RPBE on r²SCAN geometries gives Y in solid solution in RhSi (space group Pnma) (chemical potentials bounded by the elemental phases or spontaneous vacancy formation, competing compounds not considered) (remark: the same calculation in r2SCAN missed its lab check; may not be converged with the cell's size; this route is in doubt) an equilibrium activation energy of diffusion by Rh vacancies, from its most stable site (Rh-rich) of 5.74 eV and an equilibrium activation energy of diffusion by Rh vacancies, from its most stable site (Si-rich) of 1.96 eV.
RPBE on r²SCAN geometries gives Mn in solid solution in RhAl (space group Pm-3m) (chemical potentials bounded by the elemental phases or spontaneous vacancy formation, competing compounds not considered) (remark: the same calculation in r2SCAN missed its lab check; this route is in doubt) an equilibrium activation energy of diffusion by Rh vacancies, from its most stable site (Rh-rich) of 6.74 eV and an equilibrium activation energy of diffusion by Rh vacancies, from its most stable site (Al-rich) of 3.10 eV.